{"formula": "La2Co2O3Se2", "sg": "I4/mmm", "xc": "DFT (r2SCAN)", "Co NQCC (absolute value) [MHz]": 96.3, "highest ν_NQR(Co) [MHz]": 18.6, "selenium electric field gradient (V_zz) [×10²¹ V/m²]": -1.56, "asymmetry parameter of the electric field gradient at Se": 0.03}
{"formula": "C6H16I2N2Pd", "sg": "C2/c", "xc": "r2SCAN+rVV10", "2p orbital population per C atom (occupied states)": 3.0, "carbon 2p band centre (filled states only, valence band top at zero) [eV]": -5.63, "5p orbital population per I atom (occupied states)": 5.4, "iodine 5p band centre (filled states only, valence band top at zero) [eV]": -1.06}
{"formula": "Mg4Au5Ge", "sg": "P4/mmm", "xc": "DFT (r2SCAN)", "plasma frequency [eV]": 6.36, "root-mean-square Fermi velocity [×10⁵ m/s]": 10.2, "λ × ρ_0 [×10⁻¹⁶ Ω m²]": 13.1, "smallest principal plasma frequency [eV]": 5.49, "maximum plasma energy ħω_p [eV]": 6.75, "product of bulk resistivity and mean free path (ρ_0λ) along the optimal axis [×10⁻¹⁶ Ω m²]": 11.8}
{"formula": "RaAsF", "sg": "Cmcm", "xc": "r2SCAN+rVV10", "plasma frequency [eV]": 3.22, "root-mean-square Fermi velocity [×10⁵ m/s]": 7.40, "λ × ρ_0 [×10⁻¹⁶ Ω m²]": 37.9, "smallest principal plasma frequency [eV]": 0.22, "maximum plasma energy ħω_p [eV]": 5.15, "product of bulk resistivity and mean free path (ρ_0λ) along the optimal axis [×10⁻¹⁶ Ω m²]": 16.7}
{"formula": "Bi3Se2S2", "sg": "C2/m", "xc": "r2SCAN+rVV10", "abs. cross section per particle volume (small sphere in water, 400–700 nm) [μm²/μm³]": 8.0, "abs. cross section per particle volume (small sphere in water, 700–1350 nm) [μm²/μm³]": 6.4}
{"formula": "Ti2FeIr9", "sg": "P4/mmm", "case": "Mössbauer hyperfine parameters of 193Ir", "xc": "DFT (r2SCAN)", "mean isomer shift δ with respect to metallic iridium [mm/s]": 0.61}
{"formula": "C8H9N3", "sg": "P21/c", "xc": "r2SCAN+rVV10", "electron effective mass m_e* along the b direction [m_e]": 2.5, "conduction-band effective mass along a [m_e]": 2.7}
{"formula": "Ce3O3S2", "sg": "Pnma", "xc": "DFT (r2SCAN)", "minimum cerium–oxygen bond distance d_min [Å]": 2.19, "minimum cerium–sulfur bond distance d_min [Å]": 2.84}
{"formula": "C10H15N3O4", "sg": "Pc", "xc": "r2SCAN+rVV10", "2p orbital population per C atom (occupied states)": 2.7, "carbon 2p band centre (filled states only, valence band top at zero) [eV]": -5.43, "1s orbital population per H atom (occupied states)": 0.6, "hydrogen 1s band centre (filled states only, valence band top at zero) [eV]": -6.21, "2p orbital population per O atom (occupied states)": 4.6, "oxygen 2p band centre (filled states only, valence band top at zero) [eV]": -3.57}
{"formula": "Y3BS6", "sg": "Cmc21", "xc": "DFT (r2SCAN)", "stiffness coefficient c44 [GPa]": 21.6, "stiffness coefficient c55 [GPa]": 29.7, "stiffness coefficient c66 [GPa]": 29.3}
{"formula": "Cs5USe5", "sg": "C2/m", "xc": "r2SCAN+rVV10", "conduction-band effective mass [m_e]": 4.50}
{"formula": "Sr3Mg2Sn9", "sg": "Immm", "xc": "DFT (r2SCAN)", "bulk resistivity times mean free path along the axis where the product is largest [×10⁻¹⁶ Ω m²]": 25.9}